Calculated properties

DD-PBE0 on HSE06 geometries predicts that a hydrogen interstitial defect paired with a single vacancy in Ge (germanium) (at the measured lattice, charge 0, spin 1/2, about Cs symmetry, nucleus: Ge with 4 Ge at 2.45 to 2.47 Å, 4.17 Å from the atom with the most spin, mean of 2 alike) (remark: probably depends on the cell's size; sensitive to the k-mesh; rough, as it's sensitive to the k-mesh; the isotropic part lacks core polarization) has an isotropic ⁷³Ge hyperfine constant of -5.93 MHz and a ⁷³Ge axial hyperfine parameter b (defined by A∥ = a + 2b) of -2.24 MHz.